H_i in a-In-Ga-Zn-O (In:Ga:Zn = 5:1:3) (168-atom sample no. 3) was studied in HISS + transition-state theory with r2SCAN prefactors (remark: a learned potential made the glass; the activation energy is too high, to judge by measurements), where its log₁₀(D / cm² s⁻¹) in charge state +1 at 100 °C equals -20.2, its log₁₀(D / cm² s⁻¹) in charge state +1 at 200 °C equals -16.3, its log₁₀(D / cm² s⁻¹) in charge state +1 at 300 °C equals -13.8 and its log₁₀(D / cm² s⁻¹) in charge state +1 at 400 °C equals -12.1.
Within HISS + transition-state theory with r2SCAN prefactors, an O vacancy in amorphous In-Ga-Zn oxide (In:Ga:Zn = 1:3:2) (168-atom sample no. 3) (remark: a learned potential made the glass; not checked against measurements) is found to have a lg(D / cm² s⁻¹) at 100 °C, Fermi level at EC, with trapping at charge 0 of -31.9, a lg(D / cm² s⁻¹) at 200 °C, Fermi level at EC, with trapping at charge 0 of -25.2, a lg(D / cm² s⁻¹) at 300 °C, Fermi level at EC, with trapping at charge 0 of -21.0 and a lg(D / cm² s⁻¹) at 400 °C, Fermi level at EC, with trapping at charge 0 of -17.9.
oxygen vacancy, amorphous InGaZnO4, 270 K/ps cooling (168-atom sample no. 6) was studied in HSE06 + transition-state theory with r2SCAN prefactors (remark: a learned potential made the glass; not checked against measurements), where its lg(D / cm² s⁻¹) at 100 °C, Fermi level at EC, with trapping at charge 0 equals -18.8, its lg(D / cm² s⁻¹) at 200 °C, Fermi level at EC, with trapping at charge 0 equals -15.1, its lg(D / cm² s⁻¹) at 300 °C, Fermi level at EC, with trapping at charge 0 equals -12.6 and its lg(D / cm² s⁻¹) at 400 °C, Fermi level at EC, with trapping at charge 0 equals -10.9.
Within HSE06 (relaxed in HSE06) + transition-state theory with r2SCAN prefactors, H_i in a-In-Ga-Zn-O (In:Ga:Zn = 3:1:2) (168-atom sample no. 2) (remark: a learned potential made the glass; the activation energy is too high, to judge by measurements; the highest saddle's energy is only estimated) is found to have a log₁₀(D / cm² s⁻¹) in charge state +1 at 100 °C of -21.9, a log₁₀(D / cm² s⁻¹) in charge state +1 at 200 °C of -17.5, a log₁₀(D / cm² s⁻¹) in charge state +1 at 300 °C of -14.6 and a log₁₀(D / cm² s⁻¹) in charge state +1 at 400 °C of -12.6.
oxygen vacancy (V_O) in amorphous indium gallium oxide with In:Ga = 2:1 (mean over samples) was studied in DD-PBE0 + transition-state theory with r2SCAN prefactors (remark: a learned potential made the glass; not checked against measurements), where its log₁₀(D / cm² s⁻¹) in charge state +2 at 100 °C equals -19.0, its log₁₀(D / cm² s⁻¹) in charge state +2 at 200 °C equals -15.2, its log₁₀(D / cm² s⁻¹) in charge state +2 at 300 °C equals -12.7 and its log₁₀(D / cm² s⁻¹) in charge state +2 at 400 °C equals -11.0.
oxygen vacancy (V_O) in amorphous indium gallium oxide with In:Ga = 1:1 (mean over samples) was studied in r2SCAN + transition-state theory (remark: a learned potential made the glass; not checked against measurements), where its lg(D / cm² s⁻¹) at 100 °C, Fermi level at EC, with trapping at charge 0 equals -20.0, its lg(D / cm² s⁻¹) at 200 °C, Fermi level at EC, with trapping at charge 0 equals -16.2, its lg(D / cm² s⁻¹) at 300 °C, Fermi level at EC, with trapping at charge 0 equals -13.7 and its lg(D / cm² s⁻¹) at 400 °C, Fermi level at EC, with trapping at charge 0 equals -11.9.
Within HSE06 + transition-state theory with r2SCAN prefactors, O vacancy in amorphous In–Ga–Zn–O with a cation ratio In:Ga:Zn of 1:1:2 (162-atom sample no. 3) (remark: a learned potential made the glass; not checked against measurements) is found to have a log₁₀(D / cm² s⁻¹) in charge state +2 at 100 °C of -20.6, a log₁₀(D / cm² s⁻¹) in charge state +2 at 200 °C of -16.2, a log₁₀(D / cm² s⁻¹) in charge state +2 at 300 °C of -13.3 and a log₁₀(D / cm² s⁻¹) in charge state +2 at 400 °C of -11.4.
Within HISS + transition-state theory with r2SCAN prefactors, O vacancy in amorphous In–Ga–Zn–O with a cation ratio In:Ga:Zn of 4:1:1 (174-atom sample no. 1) (remark: a learned potential made the glass; not checked against measurements; the highest saddle's energy is only estimated) is found to have a log₁₀(D / cm² s⁻¹) in charge state +2 at 100 °C of -24.2, a log₁₀(D / cm² s⁻¹) in charge state +2 at 200 °C of -19.3, a log₁₀(D / cm² s⁻¹) in charge state +2 at 300 °C of -16.2 and a log₁₀(D / cm² s⁻¹) in charge state +2 at 400 °C of -14.0.
hydrogen interstitial (H_i) in amorphous Ga-Zn oxide with Ga:Zn = 1:5 (150-atom sample no. 5) was studied in HSE06 (relaxed in HSE06) + transition-state theory with r2SCAN prefactors (remark: a learned potential made the glass; the activation energy is too high, to judge by measurements), where its lg(D / cm² s⁻¹) at 100 °C, Fermi level at EC, with trapping at charge -1 equals -18.2, its lg(D / cm² s⁻¹) at 200 °C, Fermi level at EC, with trapping at charge -1 equals -14.3, its lg(D / cm² s⁻¹) at 300 °C, Fermi level at EC, with trapping at charge -1 equals -11.8 and its lg(D / cm² s⁻¹) at 400 °C, Fermi level at EC, with trapping at charge -1 equals -10.1.
Within HSE06 + transition-state theory with r2SCAN prefactors, interstitial H in amorphous Ga-Zn oxide (Ga:Zn = 5:1) (174-atom sample no. 8) (remark: a learned potential made the glass; the activation energy is too high, to judge by measurements) is found to have a lg(D / cm² s⁻¹) at 100 °C, Fermi level at EC, with trapping at charge -1 of -18.7, a lg(D / cm² s⁻¹) at 200 °C, Fermi level at EC, with trapping at charge -1 of -14.9, a lg(D / cm² s⁻¹) at 300 °C, Fermi level at EC, with trapping at charge -1 of -12.4 and a lg(D / cm² s⁻¹) at 400 °C, Fermi level at EC, with trapping at charge -1 of -10.7.
Within DD-PBE0 + transition-state theory with r2SCAN prefactors, hydrogen interstitial (H_i) in amorphous Ga-Zn oxide with Ga:Zn = 2:1 (168-atom sample no. 3) (remark: a learned potential made the glass; the activation energy is too high, to judge by measurements) is found to have a lg(D / cm² s⁻¹) at 100 °C, Fermi level at EC, with trapping at charge -1 of -28.1, a lg(D / cm² s⁻¹) at 200 °C, Fermi level at EC, with trapping at charge -1 of -22.3, a lg(D / cm² s⁻¹) at 300 °C, Fermi level at EC, with trapping at charge -1 of -18.5 and a lg(D / cm² s⁻¹) at 400 °C, Fermi level at EC, with trapping at charge -1 of -15.8.
Within HISS + transition-state theory with r2SCAN prefactors, O vacancy in amorphous In–Ga–Zn–O with a cation ratio In:Ga:Zn of 1:1:4 (156-atom sample no. 4) (remark: a learned potential made the glass; not checked against measurements) is found to have a log₁₀(D / cm² s⁻¹) in charge state +2 at 100 °C of -25.0, a log₁₀(D / cm² s⁻¹) in charge state +2 at 200 °C of -19.8, a log₁₀(D / cm² s⁻¹) in charge state +2 at 300 °C of -16.4 and a log₁₀(D / cm² s⁻¹) in charge state +2 at 400 °C of -14.0.
interstitial H in amorphous In-Ga oxide (In:Ga = 1:5) (180-atom sample no. 2) was studied in r2SCAN + transition-state theory (remark: a learned potential made the glass; the activation energy is too high, to judge by measurements), where its log₁₀(D / cm² s⁻¹) in charge state +1 at 100 °C equals -19.5, its log₁₀(D / cm² s⁻¹) in charge state +1 at 200 °C equals -15.9, its log₁₀(D / cm² s⁻¹) in charge state +1 at 300 °C equals -13.5 and its log₁₀(D / cm² s⁻¹) in charge state +1 at 400 °C equals -11.9.
an O vacancy in amorphous In-Zn oxide (In:Zn = 1:1) (162-atom sample no. 4) was studied in HISS + transition-state theory with r2SCAN prefactors (remark: a learned potential made the glass; not checked against measurements; the highest saddle's energy is only estimated), where its lg(D / cm² s⁻¹) at 400 °C, Fermi level at EC, with trapping at charge 0 equals -13.5.
Within r2SCAN + transition-state theory, O vacancy in amorphous In–Ga–Zn–O with a cation ratio In:Ga:Zn of 1:2:1 (171-atom sample no. 2) (remark: a learned potential made the glass; not checked against measurements; corrected for the glass's own relaxation) is found to have a log₁₀(D / cm² s⁻¹) in charge state +2 at 100 °C of -18.8, a log₁₀(D / cm² s⁻¹) in charge state +2 at 200 °C of -15.3, a log₁₀(D / cm² s⁻¹) in charge state +2 at 300 °C of -13.1 and a log₁₀(D / cm² s⁻¹) in charge state +2 at 400 °C of -11.6.
Within DD-PBE0 + transition-state theory with r2SCAN prefactors, H_i in a-In-Ga-Zn-O (In:Ga:Zn = 2:3:1) (174-atom sample no. 8) (remark: a learned potential made the glass; the activation energy is too high, to judge by measurements; the highest saddle's energy is only estimated) is found to have a log₁₀(D / cm² s⁻¹) in charge state +1 at 100 °C of -19.0, a log₁₀(D / cm² s⁻¹) in charge state +1 at 200 °C of -15.3, a log₁₀(D / cm² s⁻¹) in charge state +1 at 300 °C of -12.8 and a log₁₀(D / cm² s⁻¹) in charge state +1 at 400 °C of -11.1.